Calculated properties

[transition-state theory on optB88-vdW//r2SCAN+rVV10] aminated m-HfO₂(001) with 3.8 bridging NH₂/nm² and 3.8 bridging OH/nm², reaction MoF6 → MoF5* + F*, 1.06 nm² supercell, gas pressure 10 Pa (remark: r2SCAN+rVV10 missed its lab check on sticking probabilities; other bonds change too; the slab has a lower form): log10(k_−1/s⁻¹) for the reverse step at 250 °C = 2.2